DFT results

At the PBEsol level, C5SiN8 (I-4) shows an a-axis lattice constant of 5.623 angstrom, a c of 5.636 angstrom, a ρ of 3.731 g/cm^3 and an average nearest-neighbour interatomic distance of 1.467 angstrom.